* amorphous HfO2 bearing 6.7 OH groups per square nanometer, surface Hf atom (bonded to 6 O, and to O of the adsorbate; 3.2 Å below the adsorbate-free surface's top heavy atom) beside intact adsorbed EtCOOH, adsorption density 0.84 nm⁻²: PBEsol ΔSCF on r²SCAN+rVV10 geometries (remark: its lab check passed, but had no case like this; one small patch, and a learned potential made the glass; its calibration, in a metal, may not carry over; less sure for a transition metal in a compound) Hf 4f7/2 binding energy (referenced to the vacuum level of the adsorbate-free surface, calibrated to one measured line) 20.55 eV
* (101) surface of α-cristobalite SiO2 with a single-silanol density of 4.9 nm⁻², Hf atom (in C6H18HfN3; bonded to 3 N, and to 2 O of the surface) of the adsorbed product of the step O-H* + HfCp(NMe2)3 → O-Hf(NMe2)3* + CpH, adsorption density 0.61 nm⁻²: PBEsol ΔSCF on r²SCAN+rVV10 geometries (remark: its lab check passed, but had no case like this; its calibration, in a metal, may not carry over; the product may have lower forms; less sure for a transition metal in a compound) Hf 4f7/2 binding energy (referenced to the vacuum level of the adsorbate-free surface, calibrated to one measured line) 20.72 eV